First-principles data

compound & space group & case & method & remark & calculated gap between filled and empty levels [eV] \\
\hline
Ga7BAs4Sb4 & Amm2 & gallium-site iron (site 3 of 5), 1/14 substitution & GGA-PBEsol & doubtful: the moment doesn't fit the electron count, so bands are partly filled on this k-mesh & 0.000 \\
In2AlPSb2 & P3m1 & - & vdW-DF3-opt2 & - & 0.000 \\
Ge3Si & Pmma & C substituting for Ge (site 1 of 3), 1 in 24 & LDA & - & 0.000 \\
Pb2Sn4S3Se3 & P-3m1 & - & HSE & - & 0.018 \\
BiCuCa & Pnma & - & GAM & - & 0.000 \\
In3AgSb2Te2 & P-4m2 & neutral indium-on-tellurium antisite defect, supercell size: 32 atoms & HSE & - & 0.000 \\
ZnHg7AsTe7 & Cm & long dopant–dopant distance & HSE & - & 0.000 \\
B20 CoSi & P213 & Ag substituting for Si, 6.25% Ag & GGA-PBEsol & doubtful: the moment doesn't fit the electron count, so bands are partly filled on this k-mesh & 0.000 \\
MgCd4Zn3O8 & P3m1 & - & MS0 & - & 0.060 \\
PtSn3S6Te2 & Cm & neutral tellurium vacancy defect (next to 1 Pt and 2 Sn), supercell size: 24 atoms & BEEF-vdW & - & 0.087 \\
Hg7Se2Te5 & P1 & - & HSEsol+SOC & - & 0.054 \\
digallium pentatelluride & I4/m & gallium-site chromium, 1/8 substitution & vdW-DF2 & - & 0.218 \\